DFT results

According to DFT-r2SCAN, amorphous iron-tantalum-boron (55 at.% Fe, 10 at.% Ta and 35 at.% B) (remark: a learned potential made the glass) has a harmonic heat capacity (500 K) of 0.432 J/(g K) and a harmonic heat capacity (600 K) of 0.443 J/(g K).
At the DFT-r2SCAN level, amorphous Ni78Hf22 (remark: a learned potential made the glass; some cells are partly ordered) shows a harmonic heat capacity (100 K) of 0.181 J/(g K), a harmonic heat capacity (150 K) of 0.230 J/(g K), a harmonic heat capacity (200 K) of 0.254 J/(g K), a harmonic heat capacity (250 K) of 0.267 J/(g K), a harmonic heat capacity (300 K) of 0.275 J/(g K) and a harmonic heat capacity (400 K) of 0.283 J/(g K).
According to DFT-r2SCAN, amorphous cobalt-tantalum (84 at.% Co and 16 at.% Ta) (remark: a learned potential made the glass; some cells are partly ordered) has a harmonic heat capacity (100 K) of 0.185 J/(g K), a harmonic heat capacity (150 K) of 0.242 J/(g K), a harmonic heat capacity (200 K) of 0.271 J/(g K), a harmonic heat capacity (250 K) of 0.286 J/(g K), a harmonic heat capacity (300 K) of 0.295 J/(g K) and a harmonic heat capacity (400 K) of 0.305 J/(g K).
At the r2SCAN+rVV10 level, melt-quenched amorphous Si33.7La4.1Al2.8O22.6N36.8 (remark: a learned potential made the glass) shows a harmonic heat capacity (100 K) of 0.177 J/(g K), a harmonic heat capacity (150 K) of 0.303 J/(g K), a harmonic heat capacity (200 K) of 0.417 J/(g K), a harmonic heat capacity (250 K) of 0.515 J/(g K), a harmonic heat capacity (300 K) of 0.597 J/(g K) and a harmonic heat capacity (400 K) of 0.720 J/(g K).
According to r2SCAN+rVV10, amorphous C65Si17N11H7 at 2.891 g/cm³ (remark: a learned potential made the glass; the alloy has partly unmixed) has a harmonic heat capacity (100 K) of 0.124 J/(g K), a harmonic heat capacity (150 K) of 0.271 J/(g K), a harmonic heat capacity (200 K) of 0.428 J/(g K), a harmonic heat capacity (250 K) of 0.582 J/(g K), a harmonic heat capacity (300 K) of 0.725 J/(g K) and a harmonic heat capacity (400 K) of 0.963 J/(g K).
According to r2SCAN+rVV10, melt-quenched amorphous phosphorus-selenium (8 at.% P and 92 at.% Se) (remark: a learned potential made the glass) has a harmonic heat capacity (500 K) of 0.325 J/(g K) and a harmonic heat capacity (600 K) of 0.327 J/(g K).
At the DFT-r2SCAN level, amorphous Fe56B16Ta16Si12 (remark: a learned potential made the glass) shows a harmonic heat capacity (500 K) of 0.361 J/(g K) and a harmonic heat capacity (600 K) of 0.367 J/(g K).
At the DFT-r2SCAN level, amorphous iron-zirconium-silicon (72 at.% Fe, 13 at.% Zr and 15 at.% Si) (remark: a learned potential made the glass) shows a harmonic heat capacity (100 K) of 0.236 J/(g K), a harmonic heat capacity (150 K) of 0.320 J/(g K), a harmonic heat capacity (200 K) of 0.364 J/(g K), a harmonic heat capacity (250 K) of 0.389 J/(g K), a harmonic heat capacity (300 K) of 0.404 J/(g K) and a harmonic heat capacity (400 K) of 0.420 J/(g K).
At the r2SCAN+rVV10 level, melt-quenched amorphous Hf-Si-Zr-Al-O (cation ratio Hf:Si:Zr:Al = 42:24:23:11) (remark: a learned potential made the glass) shows a harmonic heat capacity (100 K) of 0.148 J/(g K), a harmonic heat capacity (150 K) of 0.228 J/(g K), a harmonic heat capacity (200 K) of 0.292 J/(g K), a harmonic heat capacity (250 K) of 0.341 J/(g K), a harmonic heat capacity (300 K) of 0.380 J/(g K) and a harmonic heat capacity (400 K) of 0.432 J/(g K).
At the r2SCAN+rVV10 level, melt-quenched amorphous Ti-Al-Hf-O (cation ratio Ti:Al:Hf = 48:40:12) (remark: a learned potential made the glass) shows a harmonic heat capacity (500 K) of 0.718 J/(g K) and a harmonic heat capacity (600 K) of 0.749 J/(g K).
At the r2SCAN+rVV10 level, amorphous Si50B45K5 oxide (remark: a learned potential made the glass; the cells have voids) shows a harmonic heat capacity (100 K) of 0.308 J/(g K), a harmonic heat capacity (150 K) of 0.455 J/(g K), a harmonic heat capacity (200 K) of 0.582 J/(g K), a harmonic heat capacity (250 K) of 0.692 J/(g K), a harmonic heat capacity (300 K) of 0.787 J/(g K) and a harmonic heat capacity (400 K) of 0.940 J/(g K).
According to r2SCAN+rVV10, melt-quenched amorphous arsenic-antimony-selenium-sulfur (17 at.% As, 50 at.% Sb, 24 at.% Se and 9 at.% S) (remark: a learned potential made the glass) has a harmonic heat capacity (500 K) of 0.258 J/(g K) and a harmonic heat capacity (600 K) of 0.259 J/(g K).
According to r2SCAN+rVV10, melt-quenched amorphous arsenic-antimony-tellurium-selenium (17 at.% As, 24 at.% Sb, 8 at.% Te and 51 at.% Se) (remark: a learned potential made the glass) has a harmonic heat capacity (100 K) of 0.204 J/(g K), a harmonic heat capacity (150 K) of 0.234 J/(g K), a harmonic heat capacity (200 K) of 0.248 J/(g K), a harmonic heat capacity (250 K) of 0.256 J/(g K), a harmonic heat capacity (300 K) of 0.260 J/(g K) and a harmonic heat capacity (400 K) of 0.264 J/(g K).
According to r2SCAN+rVV10, melt-quenched amorphous Si35.7Ba2.6Al2.1B2.1O11.5N46 (remark: a learned potential made the glass) has a harmonic heat capacity (500 K) of 0.859 J/(g K) and a harmonic heat capacity (600 K) of 0.920 J/(g K).
According to r2SCAN+rVV10, melt-quenched amorphous Si-Mg-O (cation ratio Si:Mg = 61:39) (remark: a learned potential made the glass) has a harmonic heat capacity (500 K) of 1.01 J/(g K) and a harmonic heat capacity (600 K) of 1.07 J/(g K).
At the r2SCAN+rVV10 level, melt-quenched amorphous HZO (Hf:Zr = 63:37) (remark: a learned potential made the glass) shows a harmonic heat capacity (100 K) of 0.130 J/(g K), a harmonic heat capacity (150 K) of 0.197 J/(g K), a harmonic heat capacity (200 K) of 0.250 J/(g K), a harmonic heat capacity (250 K) of 0.290 J/(g K), a harmonic heat capacity (300 K) of 0.319 J/(g K) and a harmonic heat capacity (400 K) of 0.355 J/(g K).
According to r2SCAN+rVV10, melt-quenched amorphous Hf-Zr-Al-O (cation ratio Hf:Zr:Al = 70:20:10) (remark: a learned potential made the glass) has a harmonic heat capacity (500 K) of 0.368 J/(g K) and a harmonic heat capacity (600 K) of 0.381 J/(g K).
According to DFT-r2SCAN, amorphous Fe59Cr25B11Si5 (remark: a learned potential made the glass) has a harmonic heat capacity (500 K) of 0.489 J/(g K) and a harmonic heat capacity (600 K) of 0.495 J/(g K).
According to r2SCAN+rVV10, melt-quenched amorphous Al-Si-Ge-La-O (cation ratio Al:Si:Ge:La = 45:25:19:11) (remark: a learned potential made the glass) has a harmonic heat capacity (500 K) of 0.744 J/(g K) and a harmonic heat capacity (600 K) of 0.782 J/(g K).
According to r2SCAN+rVV10, melt-quenched amorphous Ta-Al-Zr-O (cation ratio Ta:Al:Zr = 51:31:18) (remark: a learned potential made the glass) has a harmonic heat capacity (100 K) of 0.144 J/(g K), a harmonic heat capacity (150 K) of 0.221 J/(g K), a harmonic heat capacity (200 K) of 0.282 J/(g K), a harmonic heat capacity (250 K) of 0.330 J/(g K), a harmonic heat capacity (300 K) of 0.367 J/(g K) and a harmonic heat capacity (400 K) of 0.416 J/(g K).
According to r2SCAN+rVV10, amorphous C82Si18 at 2.303 g/cm³ (remark: a learned potential made the glass) has a harmonic heat capacity (100 K) of 0.173 J/(g K), a harmonic heat capacity (150 K) of 0.335 J/(g K), a harmonic heat capacity (200 K) of 0.496 J/(g K), a harmonic heat capacity (250 K) of 0.644 J/(g K), a harmonic heat capacity (300 K) of 0.776 J/(g K) and a harmonic heat capacity (400 K) of 0.990 J/(g K).
At the r2SCAN+rVV10 level, amorphous Si44Al33Ca23 oxynitride with 50% N (remark: a learned potential made the glass) shows a harmonic heat capacity (100 K) of 0.231 J/(g K), a harmonic heat capacity (150 K) of 0.388 J/(g K), a harmonic heat capacity (200 K) of 0.524 J/(g K), a harmonic heat capacity (250 K) of 0.635 J/(g K), a harmonic heat capacity (300 K) of 0.726 J/(g K) and a harmonic heat capacity (400 K) of 0.855 J/(g K).
According to r2SCAN+rVV10, melt-quenched amorphous germanium-tellurium-sulfur (43 at.% Ge, 17 at.% Te and 40 at.% S) (remark: a learned potential made the glass) has a harmonic heat capacity (100 K) of 0.233 J/(g K), a harmonic heat capacity (150 K) of 0.289 J/(g K), a harmonic heat capacity (200 K) of 0.321 J/(g K), a harmonic heat capacity (250 K) of 0.339 J/(g K), a harmonic heat capacity (300 K) of 0.350 J/(g K) and a harmonic heat capacity (400 K) of 0.362 J/(g K).
According to r2SCAN+rVV10, amorphous Sn13Sb8Te79 (remark: a learned potential made the glass) has a harmonic heat capacity (500 K) of 0.197 J/(g K) and a harmonic heat capacity (600 K) of 0.197 J/(g K).
According to r2SCAN+rVV10, melt-quenched amorphous (Al0.68Lu0.32)2O3 (remark: a learned potential made the glass) has a harmonic heat capacity (100 K) of 0.159 J/(g K), a harmonic heat capacity (150 K) of 0.250 J/(g K), a harmonic heat capacity (200 K) of 0.327 J/(g K), a harmonic heat capacity (250 K) of 0.389 J/(g K), a harmonic heat capacity (300 K) of 0.437 J/(g K) and a harmonic heat capacity (400 K) of 0.502 J/(g K).
At the r2SCAN+rVV10 level, amorphous Si82B18 oxynitride with 31% N (remark: a learned potential made the glass) shows a harmonic heat capacity (100 K) of 0.230 J/(g K), a harmonic heat capacity (150 K) of 0.383 J/(g K), a harmonic heat capacity (200 K) of 0.519 J/(g K), a harmonic heat capacity (250 K) of 0.637 J/(g K), a harmonic heat capacity (300 K) of 0.738 J/(g K) and a harmonic heat capacity (400 K) of 0.893 J/(g K).
According to r2SCAN+rVV10, melt-quenched amorphous Al31.8La6.7Ba6.3O37.5N17.7 (remark: a learned potential made the glass) has a harmonic heat capacity (100 K) of 0.190 J/(g K), a harmonic heat capacity (150 K) of 0.292 J/(g K), a harmonic heat capacity (200 K) of 0.377 J/(g K), a harmonic heat capacity (250 K) of 0.445 J/(g K), a harmonic heat capacity (300 K) of 0.498 J/(g K) and a harmonic heat capacity (400 K) of 0.569 J/(g K).
According to r2SCAN+rVV10, melt-quenched amorphous P-doped SiO2 (20 cation % P) (remark: a learned potential made the glass) has a harmonic heat capacity (100 K) of 0.262 J/(g K), a harmonic heat capacity (150 K) of 0.410 J/(g K), a harmonic heat capacity (200 K) of 0.535 J/(g K), a harmonic heat capacity (250 K) of 0.641 J/(g K), a harmonic heat capacity (300 K) of 0.730 J/(g K) and a harmonic heat capacity (400 K) of 0.869 J/(g K).
At the r2SCAN+rVV10 level, melt-quenched amorphous Zr-W-O (cation ratio Zr:W = 60:40) (remark: a learned potential made the glass) shows a harmonic heat capacity (100 K) of 0.161 J/(g K), a harmonic heat capacity (150 K) of 0.239 J/(g K), a harmonic heat capacity (200 K) of 0.298 J/(g K), a harmonic heat capacity (250 K) of 0.343 J/(g K), a harmonic heat capacity (300 K) of 0.376 J/(g K) and a harmonic heat capacity (400 K) of 0.421 J/(g K).
At the r2SCAN+rVV10 level, melt-quenched amorphous germanium-arsenic-tellurium-selenium (18 at.% Ge, 39 at.% As, 28 at.% Te and 15 at.% Se) (remark: a learned potential made the glass) shows a harmonic heat capacity (500 K) of 0.273 J/(g K) and a harmonic heat capacity (600 K) of 0.274 J/(g K).
According to r2SCAN+rVV10, melt-quenched amorphous Zn-Al-In-Si-O (cation ratio Zn:Al:In:Si = 55:26:13:6) (remark: a learned potential made the glass) has a harmonic heat capacity (100 K) of 0.226 J/(g K), a harmonic heat capacity (150 K) of 0.330 J/(g K), a harmonic heat capacity (200 K) of 0.413 J/(g K), a harmonic heat capacity (250 K) of 0.476 J/(g K), a harmonic heat capacity (300 K) of 0.523 J/(g K) and a harmonic heat capacity (400 K) of 0.586 J/(g K).
According to r2SCAN+rVV10, amorphous Hf70Si30 oxynitride with 50% N (remark: a learned potential made the glass) has a harmonic heat capacity (100 K) of 0.117 J/(g K), a harmonic heat capacity (150 K) of 0.174 J/(g K), a harmonic heat capacity (200 K) of 0.221 J/(g K), a harmonic heat capacity (250 K) of 0.258 J/(g K), a harmonic heat capacity (300 K) of 0.288 J/(g K) and a harmonic heat capacity (400 K) of 0.328 J/(g K).